crystal & symmetry & system & functional & remark & result \\
\hline
Al_ads on Al-terminated D0_22-Al$_{3}$Nb(103) & - & lowest-energy termination, no surface reconstruction & RPBE & not checked against measurements; uses lower magnetic states in which it wasn't relaxed; this ideal face wouldn't be stable in equilibrium & ΔE$_{f}$^eff vs. stoichiometric bulk at 300 °C 0.06 eV \\
H-passivated Ge(111) & - & reaction PH3(g) + H* → PH2* + H2(g) (exchange with a surface group; the two bonds swap partners) at a surface Ge atom, surface cell area 1.25 nm² & rev-vdW-DF2//r2SCAN+rVV10 & not checked against measurements & E$_{a}$ (relative to the adsorbed state) 1.80 eV; transition-state energy relative to the separated reactants 1.67 eV; activation energy of the reverse reaction starting from the adsorbed products 2.09 eV; overall reaction barrier, maximum energy rise from any state to a subsequent state, including product desorption 1.80 eV \\
β-phase Si$_{3}$N$_{4}$ (0001) surface with areal densities of 6.0 NH$_{2}$/nm² and 6.0 NH/nm² & - & band of the rock of CH3 bonded to N (the 2nd highest in wavenumber of 4 such; one mode per cell) at the reacting site after the step N-H* + SiMe3(NMe2) → N-SiMe2(NMe2)* + CH4, 1.5 nm² supercell & DFT-PBEsol & not checked against measurements; the product may have lower forms & IR intensity per cell with the field normal to the surface 0.9 km/mol \\
gas-phase dissociative ionization e⁻ + InEt2Cl → InEtCl⁺ + C2H5 + 2 e⁻ & - & - & ωB97M-V//ωB97X-D3(BJ) & not checked against measurements & 0 K thermochemical threshold energy 9.24 eV \\
polar o-Hf$_{0.5}$Zr$_{0.5}$O$_{2}$ with 12.5% of the cations replaced by Ga and 3.12% of the O sites left vacant as compensation & - & fully relaxed, single Hf$_{14}$Zr$_{14}$Ga$_{4}$O$_{62}$ SQS & r2SCAN+rVV10 & - & effective CN of O 3.2; average bond length of O 2.102 Å \\
dissociative electron ionisation of an isolated CHClI molecule into CHCl⁺, atomic iodine and 2 outgoing electrons & - & - & CCSD(T)//ωB97X-D3(BJ) & not checked against measurements & 0 K thermochemical threshold energy 11.44 eV \\
6-atom Ta cluster on single-layer hexagonal BN & - & lowest-energy structure found, unreacted with the surface & HSE06+D3(BJ)//r2SCAN+rVV10 & the same calculation in r2SCAN+rVV10 missed its lab check & cluster binding energy per atom vs. separated adatoms on the surface (positive = bound) 4.22 eV; E$_{b}$ = (E$_{slab}$ + n E$_{atom}$ − E$_{cluster}$/slab)/n 4.86 eV; energy required to break up into separate 4- and 2-atom clusters on the surface 6.54 eV \\
bare Ru(0001) slab & - & reaction CoCp(CO)2 → Co(C5H5)(CO)* + CO* (CoCp(CO)2 = dicarbonyl(cyclopentadienyl)cobalt) at a full inhibitor layer of acetylacetone (enol) (bound by Hacac → C5H7O2* + ½ H2; 2.5 per nm²), less one molecule per cell,, 1.57 nm² supercell, gas pressure 10 Pa & transition-state theory on optB88-vdW//r2SCAN+rVV10 & not checked against measurements; from a constrained structure, not a true saddle; with estimated vibrations & log10 of the reactive sticking probability at 250 °C 0.0 \\
the aqueous cleavage of the In-O bond of InF2(H2O)-OIn(OH)2(H2O) (a cluster model of In2O3) by F⁻ & - & 3 further explicit waters, etchant at 1 mol/L, a path on which the metal first binds the new group & ωB97M-V/C-PCM//B3LYP-D4 & this method missed its lab check; the metal has fewer neighbors than in many solids, so may react far more easily than its film; the metal may hold too few waters; ωB97M-V's barriers on metals are below measured ones; forms with a further bridge, which can be much lower, were left out & ΔG‡ at 25 °C (maximum rise in G from the reactants or any prior minimum) 61.7 kJ mol⁻¹; log10 of the per-bond transition state theory rate in s⁻¹ at 25 °C in 1 M etchant 2.0 \\
amorphous 3:1:2 indium-gallium-zinc oxide & - & In atom (bonded to 6 O; 3.41 Å from the defect) at an O vacancy (charge 0; the missing O was bonded to 3 In and 1 Zn; nearest metals Zn at 1.5 Å, In at 2.0 Å, In at 2.4 Å, In at 2.7 Å and In at 3.4 Å) & DFT-r2SCAN & not checked against measurements; a learned potential made the glass; includes a lasting rearrangement of the glass; with the core hole its sign may differ & initial-state In 1s core-level binding energy shift relative to the In average in the defect-free film -0.17 eV; In 1s binding energy shift in the initial-state approximation, relative to the same atom without the defect -0.06 eV \\
pristine (010) facet of Pnma NiSi (smallest lattice constant b) & - & surface Ni atom (bonded to 4 Si, and to 2 Si of the adsorbate; 0.2 Å above the adsorbate-free surface's top heavy atom) beside reacted Si2H6 (split into H4Si2 (on Ni) and 2 × H (on Si)), areal coverage of 0.89 per square nanometer & RPBE ΔSCF on r2SCAN+rVV10 geometries & its lab check passed, but had no case like this; the thin slab distorts; the surface is metastable, as it has a lower form; other products may be lower & E$_{B}$(Ni 2p3/2) − E$_{B}$(substrate Ni 2p3/2) -0.10 eV \\
dissociation step cyclo[CH(SiH$_{2}$)CHCHCHCH]_ads → Cp_ads + SiH$_{2}$_ads on a tetragonal MoSi$_{2}$(112) slab terminated by Si & - & - & rev-vdW-DF2 & not checked against measurements; the surface itself rearranges & ΔE$_{r}$ (each adsorbed species calculated separately) 0.32 eV \\
bare W(110) slab & - & reaction RuCp2 → C10H9Ru* + H* (by C-H scission; RuCp2 = bis(cyclopentadienyl)ruthenium), 1.13 nm² supercell, gas pressure 10 Pa & transition-state theory on rev-vdW-DF2//r2SCAN+rVV10 & this method missed its lab check on sticking probabilities; crowded by its periodic images; the adsorbed molecule has a nearly broken bond; with estimated vibrations & log10 of the net turnover frequency in s⁻¹ at 150 °C, neglecting competing reactions 4.2; log10 of the net turnover frequency in s⁻¹ at 250 °C, neglecting competing reactions 4.2; log10 of the net turnover frequency in s⁻¹ at 350 °C, neglecting competing reactions 4.1; log10 of the net turnover frequency in s⁻¹ at 450 °C, neglecting competing reactions 4.1 \\
star-C4 adsorbed on Al/Sc-terminated Al3Sc(111) & - & star-C4: three bare carbon atoms around a fourth & optB88-vdW//rev-vdW-DF2 & the same calculation in rev-vdW-DF2 missed its lab check & formation energy ΔE$_{f}$ with respect to gaseous CH$_{4}$ and H$_{2}$ 6.64 eV \\
amorphous InGaZnO4 & - & O atom (bonded to 2 In and 2 Ga; 3.88 Å from the defect) at interstitial H (charge -1; as H on metal; nearest metals In at 1.8 Å, Zn at 2.0 Å, Ga at 2.9 Å, Ga at 3.0 Å and Ga at 3.2 Å) & DFT-r2SCAN & not checked against measurements; a learned potential made the glass; usually not the lowest form at this charge; includes a lasting rearrangement of the glass; without the cell's charged background, about 0.2 eV higher per unit of positive charge; with the core hole its sign may differ & initial-state O 1s core-level binding energy shift relative to the O average in the defect-free film 0.06 eV; O 1s binding energy shift in the initial-state approximation, relative to the same atom without the defect 0.09 eV \\
wurtzite AlN with O on 6.25% of the anion sites and compensating vacancies on 2.08% of the cation sites & - & (0001) film at +3% biaxial strain, Al47N45O3 cell & r2SCAN+rVV10 & - & (Z*$_{11}$ + Z*$_{22}$)/2 of Al, mean, with axis 3 along c 2.54 e; average Born effective charge of Al along the c axis 2.72 e; (Z*$_{11}$ + Z*$_{22}$)/2 of N, mean, with axis 3 along c -2.52 e; average Born effective charge of N along the c axis -2.67 e; (Z*$_{11}$ + Z*$_{22}$)/2 of O, mean, with axis 3 along c -2.01 e; average Born effective charge of O along the c axis -2.58 e \\
1T-HfS$_{2}$ & P$\bar{3}$m1 & Mg interstitial, μ$_{i}$ = μ$_{i}$(pure element) for every species & r2SCAN+rVV10 with HSE06 band edges & a lower state may be missing; not checked against measurements & E$_{form}$ (E$_{F}$ at midgap) -2.73 eV; equilibrium charge state for a mid-gap Fermi level 2 e \\
layered hexagonal (held flat) GaN with Lu on 8.33% of the cation sites & - & clamped to the wurtzite phase's (0001) plane at +2% biaxial strain, one quasi-random Ga44Lu4N48 cell & HSE06 on r2SCAN+rVV10 geometries & not checked against measurements & energy above the wurtzite film 427.7 meV per formula unit \\
otherwise H-passivated Si(001)-(2×1) surface & - & band of the wag of SiH2 bonded to two Si (mixed with the bend of SiH bonded to Cl and two Si; one mode per cell) at the reacting site before the step Cl* + H* → HCl(g) (with one atom from each of two neighbouring top atoms that aren't dimerised (SiH-Cl and SiH-H); each site atom also has an outer H), 2.4 nm² supercell & DFT-PBEsol & not checked against measurements & IR intensity per cell with the field normal to the surface 0.0 km/mol \\
adsorbate-free cubic-phase TaN(100) with structural distortion & - & surface Ta atom (bonded to 5 N, and to Xe of the adsorbate; 0.7 Å below the adsorbate-free surface's top heavy atom) beside reacted XeF2 (split into Xe (on Ta) and 2 × F (on Ta)), areal coverage of 0.65 per square nanometer & PBEsol ΔSCF on r2SCAN+rVV10 geometries & its lab check passed, but had no case like this; the thin slab distorts; the surface is metastable, as it has a lower form; the slab is probably too thin, so it may be 0.4 eV off; its calibration, in a metal, may not carry over; other products may be lower & BE(Ta 4f7/2) relative to the Fermi edge with single-line experimental calibration 23.82 eV \\
gaseous GaMe(Me-amd)⁻ & - & anion of: (N,N'-dimethylacetamidinato)(methyl)gallium & ωB97M-V//ωB97X-D3(BJ) & - & spin multiplicity of the lowest electronic state 1 \\
gaseous InBr3(NHMe2)⁺ & - & doublet, in loosely held pieces, cation of: tribromo(dimethylamine)indium & ωB97X-D3(BJ) & - & minimum internuclear distance r$_{min}$(In–Br) 2.380 Å; In–N distance 4.184 Å \\
dissociative electron ionisation of an isolated SiH$_{3}$(SH) molecule into SiH$_{2}$(SH)⁺, atomic hydrogen and 2 outgoing electrons & - & - & B2GP-PLYP-D3(BJ)//ωB97X-D3(BJ) & not checked against measurements & 0 K thermochemical threshold energy 10.97 eV \\
rutile TiO2 with 6 Sn for Ti in 8 formula units & - & one quasi-random cell, stress-free & DFT-PBEsol & not checked against measurements & ΔE relative to 0.25 TiO$_{2}$ (rutile) + 0.75 SnO$_{2}$ (rutile) 77.0 meV per formula unit \\